DFT results

Task: estimate the B2GP-PLYP-D3(BJ)//ωB97X-D3(BJ) result for gaseous SiMeCl2 (name: dichloro(methyl)silicon).
Answer: adiabatic electron affinity (AEA) 2.12 eV

Q: What does r2SCAN give for Ni impurity at the Σ5 (310)[001] symmetric tilt grain boundary in face-centered cubic Ag (substitutional at the most open Ag site, one solute per 1.07 nm²) (remark: this method missed its lab check)?
A: The energy change on moving the solute from a substitutional site in bulk Ag to the segregation site is 0.58 eV.

Task: estimate the HSE06 on r2SCAN geometries result for an O atom (bonded to 2 In and 1 Ga at 1.88 to 2.21 Å) in amorphous In-Ga-Zn-O (In:Ga:Zn = 1:3:6) (sample 2, generated by quenching, no defect introduced) (remark: such values missed their lab check; a learned potential made the glass; the sign means little, as η is near 1).
Answer: ¹⁷O NMR quadrupolar coupling parameter C_Q 2.08 MHz

Task: estimate the one-shot HSE06 on r2SCAN+rVV10 orbitals and geometries result for a free-standing slab model of the anatase (I41/amd) TiO₂ (100) surface containing 8 cation layers (adsorbate-free) (remark: not checked against measurements).
Answer: γ_surf (mean of both faces) 0.69 J/m²

Task: estimate the rev-vdW-DF2 result for H atom transfer from adsorbed CH₃CHCH to the Si-terminated TaSi₂(101̄2) surface, leaving CH₂CHCH* (remark: not checked against measurements).
Answer: reaction energy for separately adsorbed reactants and products 0.00 eV

Task: estimate the ωB97M-V/C-PCM//B3LYP-D4 with no outer waters and a literature proton hydration energy result for aqueous dissociation ([Ru(C₂HO₄)(H₂O)₅]^2+ = [Ru(C₂O₄)(H₂O)₄]^+ + H₂O + H^+) (ligand, in any protonation state: oxalate) (remark: the same calculation in ωB97M-V/SMD missed its lab check).
Answer: pK_a at 25 °C -12.8

Task: estimate the transition-state theory on PBE0-D3(BJ) result for the gas-phase reaction AsH2Me → AsH + CH4 (remark: not checked against measurements; the products need a change of spin).
Answer: log10 of the first-order rate coefficient at the high-pressure limit, in s⁻¹, at 200 °C -9.0, log10 of the first-order rate coefficient at the high-pressure limit, in s⁻¹, at 300 °C -5.0 and log10 of the first-order rate coefficient at the high-pressure limit, in s⁻¹, at 400 °C -2.3

Task: estimate the ωB97M-V//r2SCAN+rVV10 result for the etch step *Hf + *NH2 + HCl(g) → *Hf-Cl + NH3(g) (HCl turning NH2 into NH3) on aminated monoclinic HfO2(001), with 3.8 bridging NH2 and 3.8 bridging OH per nm² (1.06 nm² cell) (remark: not checked against measurements; a better way to the gas may need less; no saddle was found; the barrier from the intact adsorbed state is unknown; the surface is metastable, as it has a lower form).
Answer: overall energy barrier, desorption included (largest energy rise from any state to any later state) 1.27 eV

Task: estimate the r2SCAN+rVV10 result for antipolar orthorhombic (Pbca) ZrO₂ doped with 6.25 cat.% Y, charge-compensated by oxygen vacancies on 1.56% of the O sites (in-plane lattice fixed to the polar phase's (001) plane at -3% biaxial strain, most stable orientation of this phase, one Zr₃₀Y₂O₆₃ special quasirandom structure).
Answer: crystal volume per cation-sublattice site 33.56 Å3 and average in-plane normal stress, (σ_1 + σ_2)/2, tension positive -3.8 GPa

Task: estimate the a collision-limit estimate on PBE0-D3(BJ) result for the gas-phase reaction BCl3(PMe3) → BCl3 + PMe3 (remark: not checked against measurements).
Answer: upper bound on log10(k∞/s⁻¹) at 200 °C 3.5, upper bound on log10(k∞/s⁻¹) at 300 °C 6.1 and upper bound on log10(k∞/s⁻¹) at 400 °C 7.9

Task: estimate the RPBE ΔSCF on r2SCAN+rVV10 geometries result for an O atom (bonded to N) of intact adsorbed N2O on Ru(0001) surface with a 1/4 ML p(2×2) oxygen adlayer in hcp hollow sites (adsorbate coverage of 0.99 per nm²) (remark: not checked against measurements; at best metastable, as a reacted form is lower).
Answer: chemical shift of the oxygen 1s binding energy relative to oxygen bonded to nitrogen in N₂O vapour, corrected by adding the work function of the adsorbate-free surface -3.26 eV

Q: What does PBEsol give for the band of the antisymmetric Ru-C stretch of CH bonded to two C and Ru (one mode per cell) at the reacting site after the step O-H* + RuCp2 → O-Ru(C5H5)* + CpH on Q³ α-cristobalite SiO₂(101) surface (4.9 SiOH nm⁻²) (1.6 nm² surface cell) (remark: not checked against measurements; the product may have lower forms; rough, from few k-points)?
A: The absolute IR intensity A per cell (E ∥ surface, both directions summed) is 6.6 km/mol.

Q: What does PBEsol on HSE06 geometries give for a complex of interstitial H and Ge substituting for Al (Hᵢ–Ge_Al) in sapphire (alumina) (charge +1, spin 1/2, about C1 symmetry, nucleus: O with 3 Al at 1.87 to 1.94 Å and 1 Ge at 2.14 Å, 2.14 Å from the atom with the most spin) (remark: this charge is never the stable one)?
A: The ¹⁷O hyperfine coupling (A_xx + A_yy + A_zz)/3 is -69.6 MHz, the ¹⁷O dipolar hyperfine coupling T (A∥ = a_iso + 2T) is -13.3 MHz, the C_Q(¹⁷O) is 2.21 MHz and the net unpaired spin inside the atomic Voronoi polyhedron is 0.087 electrons.

Task: estimate the ωB97X-D3(BJ) result for gaseous VO(NH2)2⁻ (triplet, anion of: diamidooxovanadium).
Answer: min. Hirshfeld spin pop., single NH2 ligand 0.03 and maximum integrated Hirshfeld spin density on one amido group 0.05

Task: estimate the PBEsol on HSE06 geometries result for a complex of interstitial F and Sn on a lattice site (Fᵢ–Sn_Si) in diamond cubic silicon (charge 0, spin 1/2, about Cs symmetry, nucleus: Si with 3 Si at 2.33 to 2.34 Å and 1 Sn at 2.51 Å, 2.51 Å from the atom with the most spin, mean of 2 alike) (remark: this charge is never the stable one; probably depends on the cell's size).
Answer: net unpaired spin inside the atomic Voronoi polyhedron 0.033 electrons

Task: estimate the r2SCAN result for an O atom (neighbours Zn at 2.08 Å (which has 4 O), Ga at 2.13 Å (4 O), In at 2.16 Å (6 O), In at 2.17 Å (5 O); 2.52 Å from the defect) at interstitial H (charge -1; as H on metal; nearest metals Ga at 1.6 Å, Zn at 1.8 Å, Zn at 2.5 Å, Ga at 2.6 Å and Zn at 2.7 Å) in amorphous InGaZnO₄ generated with a cooling rate of 3 K/ps (remark: not checked against measurements; a learned potential made the glass; usually not the lowest form at this charge; without the cell's charged background, about 0.2 eV higher per unit of positive charge; with the core hole its sign may differ).
Answer: initial-state chemical shift of the O 1s binding energy from its mean in the defect-free film -0.35 eV and ΔE_B(O 1s, initial state) with respect to the same site in the defect-free cell -0.42 eV

Q: What does scalar-relativistic Hartree-Fock give for a free pair of neutral aluminum and krypton atoms (vs. E_cm, classical scattering on the repulsive part of V(r), lowest state found) (remark: not checked against measurements)?
A: The momentum-transport cross section for collisions at 100 eV is 3.84 Å², the momentum-transport cross section for collisions at 300 eV is 2.07 Å², the momentum-transport cross section for collisions at 1000 eV is 1.00 Å² and the momentum-transport cross section for collisions at 3000 eV is 0.458 Å².

Q: What does r2SCAN+rVV10 give for layered hexagonal (held flat) Al₀.₆₇Sc₀.₃₃N with O on 12.5% of anion sites and compensating vacancies on 4.17% of cation sites (zero pressure, one Al₃₀Sc₁₆N₄₂O₆ SQS) (remark: not checked against measurements)?
A: The unit-cell parameter a is 3.429 Å and the lattice constant c is 4.272 Å.

Q: What does rev-vdW-DF2 give for the transfer of 2 HfCl₄ units from the solid to the gas phase as Hf₂Cl₈ (chain compound of P2/c symmetry, 2 formula units per primitive unit cell) (remark: this method missed its lab check on differences between like compounds; this functional's sublimation energies depend on the pseudopotentials)?
A: The electronic energy change on sublimation (no vibrational terms) is 171.3 kJ/mol and the subl. enthalpy (298 K) is 166.4 kJ/mol.

Task: estimate the PBE0-D3(BJ)//ωB97X-D3(BJ) result for the gas-phase dissociative ionization e⁻ + Zr(OMe)2 → Zr(OMe)⁺ + OCH3 + 2 e⁻ (remark: not checked against measurements; a ground state's spin is unsure).
Answer: thermochemical onset at 0 K 10.65 eV

Q: What does r2SCAN+rVV10 give for a free-standing (001) film of 4 cation layers cut from tetragonal (P42/nmc) ZrO2 (indexed on a 3.6 × 3.6 × 5.2 Å cell, with 2 × (O replaced by 2 F) on each face per 26 Å² cell) (remark: not checked against measurements; the film left that phase as it relaxed, and what it became depends on the search)?
A: The mean cation Bader charge Q_B in cation layer 1 from the surface, averaged over the upper and lower faces is 2.79 e and the mean cation Bader charge Q_B in cation layer 2 from the surface, averaged over the upper and lower faces is 2.69 e.

Q: What does PBE0-D3(BJ)//ωB97X-D3(BJ) give for the silyl-transfer reaction Hf(CH₃O)₄ + Si₂H₆ → Hf(CH₃O)₃(SiH₃) + SiH₃OCH₃ in the gas phase (remark: not checked against measurements)?
A: The activation enthalpy at 298 K relative to the separated reactants on the singlet surface is 73.2 kJ/mol.

Task: estimate the r2SCAN result for an adsorbed tungsten atom on the (111) facet of bcc tungsten (non-reconstructed surface) (remark: not checked against measurements; this ideal face wouldn't be stable in equilibrium).
Answer: E_f (relative to bulk) 0.14 eV

Q: What does PW6B95-D3(BJ)//ωB97X-D3(BJ) give for the product complex of the gas-phase protolysis Mo(CH2CHCH2)Cp(CO)2 + N2H4 → Mo(CH2CHCH2)(NH2NH)(CO)2 + CpH (singlet) (remark: not checked against measurements)?
A: The enthalpy change from the free reactants at 298 K is 99.7 kJ/mol.

Task: estimate the ωB97X-D3(BJ) result for the formation of Al(CH₂)(CH₃)Cl and HCl from Al(CH₃)₂Cl and a free Cl atom via gas-phase abstraction.
Answer: length of the reacting C–H bond in the first reactant 1.10 Å, MBO of the reacting C–H bond in reactant 1 0.93, Hirshfeld charge of Al in the first reactant 0.58 e and reaction-centre C charge in the first reactant by Hirshfeld partitioning -0.31 e

Q: What does ωB97M-V without VV10//ωB97X-D3(BJ) give for gaseous LuH (name: lutetium monohydride) (remark: not checked against measurements)?
A: The isotropic static electronic polarizability is 14.8 Å3.

Task: estimate the r2SCAN+rVV10 result for the reaction Si-O + HF → Si-F + H-O of one molecule with one Si-O bond in borosilicate glass (Si₃₀B₈O₇₂ model, Si:B = 15:4) (one scissile bond of 1.63 Å selected for a low-lying transition state, with 4 O around the target Si and 2 Si around the leaving O, whose other bond is at 133° to it) (remark: the glass is a bond-switching model).
Answer: ZPE correction to the energy of the unreacted molecule next to the bond (relative to the free gas and bare glass) 0.07 eV, zero-point energy correction to the transition-state energy relative to the free gas and the empty glass 0.00 eV and ΔZPE of reaction (vs. free molecule + bare glass) 0.10 eV

Task: estimate the transition-state theory on rev-vdW-DF2//r2SCAN+rVV10 result for the etch step HCl(g) → Cl (on 3 Cu) + H (on 3 Cu) (HCl breaking its H-Cl bond) on clean Cu(111) (0.88 nm² supercell) (remark: not checked against measurements).
Answer: base-10 logarithm of the forward rate per unoccupied site in s⁻¹, from the gas at 1 Torr, 25 °C 4.0, base-10 logarithm of the forward rate per unoccupied site in s⁻¹, from the gas at 1 Torr, 250 °C 3.8, base-10 logarithm of the forward rate per unoccupied site in s⁻¹, from the gas at 1 Torr, 600 °C 4.0, log10 of the surface reaction rate constant in s⁻¹ at 25 °C, from the adsorbed state 9.7 and log10 of the surface reaction rate constant in s⁻¹ at 250 °C, from the adsorbed state 10.6

Q: What does HSE06//r2SCAN+rVV10 give for diamond (100) surface, initially bare with (2×1) symmetric dimers, with 19.8 × 10¹⁴ F atoms/cm² adsorbed (1.01 nm² supercell) (remark: a rebuilt layer, which a real surface needn't reach; r2SCAN+rVV10 missed its lab check on level shifts; r2SCAN+rVV10's magnetism here may be an artefact; this coverage is unstable against its neighbours, or a lower structure was missed)?
A: The change in vacuum level on surface modification, aligned to the potential in the slab interior is 1.63 eV.

Task: estimate the a mean-field microkinetic model on RPBE//rev-vdW-DF2 (worse than guessing on published processes) result for thermal ALD of WSi2 on Si-terminated tetragonal WSi2(112) from WBr5, then SiH3Cl (doses: 10 Pa for 2 s then 100 Pa for 10 s, with 5 s purges) (remark: this model missed its lab check; growth from the precursor alone may be false; some by-products' volatility is assumed; saturation is unsure, as dense layers rebuild the surface; unlimited, CVD-like growth from an endless supply of gas, off the film's composition).
Answer: net Si deposition per ALD cycle at 400 °C 0.00 atoms/nm² and net W deposition per ALD cycle at 400 °C 0.89 atoms/nm²

Q: What does r2SCAN+rVV10 + harmonic transition-state theory on rescaled r2SCAN geometries and vibrations give for Clᵢ migration in TiN (titanium nitride) (#225) (at rest Cl takes a site of N and pushes that atom out, under 1 bar each of HCl and H2, as if the solution stayed dilute and no compound formed) (remark: not checked against measurements; the small cell strains the interstitial, raising its energy; the small cell strains the saddle, raising its energy)?
A: The log10 P (permeability in atoms/m/s, T = 100 °C) is -147.3, the log10 P (permeability in atoms/m/s, T = 400 °C) is -74.0 and the log10 P (permeability in atoms/m/s, T = 800 °C) is -40.0.

Q: What does ωB97X-D3(BJ) give for the reactant complex of the gas-phase abstraction Pt(CH3)3Cp + H → Pt(CH2)(CH3)2Cp + H2 (spin doublet)?
A: The d(C–H) for the bond broken by the reaction is 1.10 Å, the C-H Mayer bond order (bond broken by the reaction) is 0.96, the interatomic distance for the H-H bond made in the reaction is 3.09 Å and the bond order (Mayer) of the H-H bond created by the reaction is 0.00.